| formula | space group | system | functional | remark | result |
|---|---|---|---|---|---|
| PdAg2 | Pnma, orthorhombic | V_Ag^× (site 2 of 2), 36-atom cell | DFT (PBEsol) | - | density of electronic states g(E) within roughly 0.4 eV on either side of the Fermi level 0.386 states/eV per atom |
| ScZrP2 | R-3m | Hf substituting for Zr, 1 in 7 | r2SCAN+SOC | - | density of electronic states g(E) within roughly 0.4 eV on either side of the Fermi level 0.350 states/eV per atom |
| KRuO3 | R-3 | - | r2SCAN+SOC | - | density of electronic states g(E) within roughly 0.4 eV on either side of the Fermi level 0.370 states/eV per atom |
| La4CSe3 | P2/c, monoclinic | V_Se^× (site 3 of 3), 32-atom cell | DFT (PBEsol) | - | density of electronic states g(E) within roughly 0.4 eV on either side of the Fermi level 0.486 states/eV per atom |
| Mg3Rh2PdIn3 | P-62m | Co substituting for Rh, 1 in 6 | DFT (PBEsol) | - | density of electronic states g(E) within roughly 0.4 eV on either side of the Fermi level 0.487 states/eV per atom; spin polarization near the Fermi level -2.44 %; net spin magnetic moment per cell 0.296 Bohr magnetons; maximum atom-resolved spin moment 0.333 Bohr magnetons |
| Ca2Cu4Si3P | P4mm, tetragonal | Cu_Si^× (site 3 of 3), 40-atom cell | DFT (PBEsol) | - | density of electronic states g(E) within roughly 0.4 eV on either side of the Fermi level 0.280 states/eV per atom |
| Cs2U2HfTiTe10 | P2/m, monoclinic | - | DFT (PBEsol) | - | density of electronic states g(E) within roughly 0.4 eV on either side of the Fermi level 0.883 states/eV per atom; spin polarization near the Fermi level 65.93 %; maximum atom-resolved spin moment 1.830 Bohr magnetons; mixing enthalpy with respect to Pmma CsUTiTe5 and Pmma CsUHfTe5 0.476 meV per atom |
| Y2RuNiGa4 | Amm2, orthorhombic | H_i^×, 32-atom cell | DFT (PBEsol) | - | density of electronic states g(E) within roughly 0.4 eV on either side of the Fermi level 0.574 states/eV per atom |
| PtGaSi | F-43m, cubic | Si_Ga^×, 48-atom cell | DFT (r2SCAN) | doubtful | density of electronic states g(E) within roughly 0.4 eV on either side of the Fermi level 0.358 states/eV per atom |
| NbMo11Al4 | Amm2, orthorhombic | Ga_Al (next to 11 Mo and 1 Nb), 1 in 8 | HSEsol | - | density of electronic states g(E) within roughly 0.4 eV on either side of the Fermi level 0.309 states/eV per atom |
| TaSn2S3Se3 | P3m1 | - | rVV10 | - | density of electronic states g(E) within roughly 0.4 eV on either side of the Fermi level 0.282 states/eV per atom |
| 2H-niobium(IV) selenide | - | Cr_Nb, 1 in 8 | DFT (PBEsol) | doubtful: the run may have ended in a false, metastable or unconverged electronic or spin state | density of electronic states g(E) within roughly 0.4 eV on either side of the Fermi level 0.716 states/eV per atom; net spin magnetic moment per cell 0.000 Bohr magnetons; maximum atom-resolved spin moment 0.000 Bohr magnetons |